| Formula | Space group | Functional | Result |
|---|---|---|---|
| monoclinic K3NaZn2Sn2 | Pm, No. 6 | DFT (r2SCAN) | electric field gradient (EFG) V_zz at sodium nuclei 0.45 ×10²¹ V/m²; η_Q(Na) 0.62; unsigned quadrupole coupling constant (QCC) of Na 1.12 MHz; max. NQR freq. (Na) 0.596 MHz; electric field gradient (EFG) V_zz at zinc nuclei -12.8 ×10²¹ V/m²; η_Q(Zn) 0.19 |
| triclinic V3SeI7 | P1, No. 1 | r2SCAN+U+rVV10 | hole effective mass at 22° from the normal to the ab plane 1.3 m_e; hole effective mass at 13° from the b axis 2.3 m_e; m* of holes at 18° from the normal to (100) 8.1 m_e |